amorphous SiO2 terminated with free OH groups at 1.4 per nm², etch step (*O)2SiF2 + HF(g) + H2O(g) → (*O)SiF3 + *OH + H2O(g) (HF breaking the Si-O back bond, with H2O as the proton's relay; once the site has reacted with 1 HF), at the Si atom initially bonded to two F (1.58, 1.58 Å) and two O (1.59, 1.60 Å), 1.60 Å bond cleaved, 1.45 nm² surface cell; HSE06-D3(BJ)//r2SCAN+rVV10 with a ωB97M-V cluster correction (remark: r2SCAN+rVV10 missed its lab check on barriers; a better way to the gas may need less; a higher saddle may lie on the way; one patch of a glass that a learned potential made; one site of one small amorphous model; the saddle covers only a later part of the step; the saddle may be that of another motion; the surface is metastable, as it has a lower form); overall Ea (max. rise from any state to a later one, incl. desorption): 1.16 eV
fluorine-passivated α-Al2O3(0001) with 10.2 fluorine atoms per nm², ligand transfer F* + Zn(C2H5)2 → C2H5* + ZnF(C2H5), which hands C2H5 to a top Al atom (originally bonded to 2 O and 2 F), simulation cell with a 1.37 nm² cross-section parallel to the surface; rev-vdW-DF2//r2SCAN+rVV10 (remark: r2SCAN+rVV10 missed its lab check on barriers; a more strongly bound state lies off this path; the starting site has a lower form); overall activation barrier including product desorption (maximum energy increase from any state to a subsequent one): 0.91 eV
HfF4(100) slab, ligand transfer F* + CCl4 → Cl* + CFCl3, which hands Cl to a top Hf atom (originally bonded to 6 F), simulation cell with a 1.52 nm² cross-section parallel to the surface; RPBE//r2SCAN+rVV10 (remark: r2SCAN+rVV10 missed its lab check on barriers; a more strongly bound state lies off this path); overall activation barrier including product desorption (maximum energy increase from any state to a subsequent one): 1.28 eV
non-crystalline HfO2 with 6.7 surface OH per nm², reaction O-H* + Ta(NMe2)5 → O-Ta(NMe2)4* + HNMe2 (first ligand exchange), cell cross-section 1.19 nm² parallel to the surface; r2SCAN+rVV10 (remark: this method missed its lab check on barriers; a barrierless path may exist; one patch of a glass that a learned potential made; the path ends above the lowest product, and the step's own rise may be far lower); effective energy barrier including the desorption step (largest climb from any state to any later state): 0.32 eV
near-surface diffusion of Si deeper into Al/Ru-terminated RuAl(110), 1.3 Si nm⁻², incorporation from the most stable surface site into the most stable subsurface site (2.15–4.3 Å deep); RPBE on rescaled rev-vdW-DF2 geometries (remark: not checked against measurements; the saddle leads to a state with a displaced host atom); overall activation energy (no ZPE): 4.70 eV
inward diffusion of F at the Al-terminated θ-CuAl2(001) surface, 1.4 F atoms/nm², from its most stable site on the surface to that up to 2.15 Å deep; BEEF-vdW on rescaled rev-vdW-DF2 geometries (remark: not checked against measurements; not fully relaxed); overall activation energy (no ZPE): 2.27 eV
LiF(100) slab, ligand transfer F* + ZrCl4 → Cl* + ZrFCl3, which hands Cl to a top Li atom (originally bonded to 5 F), simulation cell with a 1.18 nm² cross-section parallel to the surface; r2SCAN+rVV10 (remark: this method missed its lab check on barriers; a more strongly bound state lies off this path; no saddle was found); overall activation barrier including product desorption (maximum energy increase from any state to a subsequent one): 1.09 eV
inward diffusion of Cl at the Co/Si-terminated CoSi2(110) surface, 1.2 Cl atoms/nm², from its most stable site on the surface to that up to 2.15 Å deep; RPBE on rescaled rev-vdW-DF2 geometries (remark: not checked against measurements; a lower route may have been missed; the saddle leads to a state with a displaced host atom); overall activation energy (no ZPE): 6.45 eV
hydroxylated bixbyite In2O3(111) with 3.4 bridging OH/nm², reaction O-H* + O-In(NMe2)2* → (O)2In(NMe2)* + HNMe2 (later ligand exchange; following O-H* + In(NMe2)3 → O-In(NMe2)2* + HNMe2; the grafted In is bonded to two O of the surface), cell cross-section 1.78 nm² parallel to the surface; ωB97M-V//r2SCAN+rVV10 (remark: r2SCAN+rVV10 missed its lab check on barriers; other bonds change too; the path ends above the lowest product, and the step's own rise may be far lower); effective energy barrier including the desorption step (largest climb from any state to any later state): 2.26 eV
amorphous HfOF2, ligand transfer F* + SiHCl(CH3)2 → Cl* + SiHF(CH3)2, which hands Cl to a top Hf atom (originally bonded to 6 F), simulation cell with a 1.39 nm² cross-section parallel to the surface; RPBE//r2SCAN+rVV10 (remark: r2SCAN+rVV10 missed its lab check on barriers; a higher saddle may lie on the way; a more strongly bound state lies off this path; one site of one small amorphous model; the barrier may be largely the molecule's release from another site); overall activation barrier including product desorption (maximum energy increase from any state to a subsequent one): 0.89 eV
outward diffusion of F at the Si-terminated PtSi(011) surface, axes b < a < c, 1.3 F atoms/nm², from its most stable site 2.37 to 4.73 Å deep to that up to 2.37 Å deep; RPBE on rescaled rev-vdW-DF2 geometries (remark: not checked against measurements); overall activation energy (no ZPE): 1.18 eV
inward diffusion of O at the Ni/Si-terminated NiSi(010) surface, axes b < a < c, 1.7 O atoms/nm², from its most stable site on the surface to that up to 2.15 Å deep; r2SCAN+rVV10 on rescaled rev-vdW-DF2 geometries (remark: not checked against measurements; a whole plane shifted sideways, so it may depend on the slab's size; a lower route may have been missed); overall activation energy (no ZPE): 3.68 eV
fluorine-passivated β-Ga2O3(010) with 11.6 fluorine atoms per nm², ligand transfer F* + SiCl2(CH3)2 → Cl* + SiFCl(CH3)2, which hands Cl to a top Ga atom (originally bonded to 3 F and 2 O), simulation cell with a 1.37 nm² cross-section parallel to the surface; ωB97M-V//r2SCAN+rVV10 (remark: r2SCAN+rVV10 missed its lab check on barriers; a more strongly bound state lies off this path; the ligand ends on another atom; the surface is metastable, as it has a lower form); overall activation barrier including product desorption (maximum energy increase from any state to a subsequent one): 0.39 eV
adsorbate-free GaP(110), etch step *Ga + *PH2 + HCl(g) → *Ga-Cl + PH3(g) (HCl turning PH2 into PH3; once the site has reacted with 2 HCl), simulation cell with a 1.25 nm² cross-section parallel to the surface; rev-vdW-DF2//r2SCAN+rVV10 (remark: not checked against measurements; a better way to the gas may need less; a lower path may exist; the saddle may be that of another motion); overall activation barrier including product desorption (maximum energy increase from any state to a subsequent one): 0.88 eV
H migration toward the surface in a ferromagnetic Ni(100) slab, 1.8 H atoms/nm², from the lowest-energy site at a depth of 2.15–4.3 Å to the lowest-energy site within 2.15 Å below the surface; rev-vdW-DF2 (remark: this method missed its lab check); overall activation energy (no ZPE): 0.45 eV; zero-point energy correction to the barrier: 0.05 eV; kinetic prefactor (300 °C): 8.1e+12 s⁻¹
β-Si3N4(0001) surface with 6.0 NH2 groups and 6.0 NH groups per nm², etch step (*N)2(*NH)Si(CH3) + HF(g) + H2O(g) → (*N)2SiF(CH3)···*NH2 + H2O(g) (HF adding across the Si-N back bond (to *NH), with H2O as the proton's relay), computational cell spanning 1.50 nm² in the surface plane; RPBE//r2SCAN+rVV10 (remark: r2SCAN+rVV10 missed its lab check on barriers; a better way to the gas may need less; a proton is already shared or passed in the adsorbed state); overall Ea (max. rise from any state to a later one, incl. desorption): 1.81 eV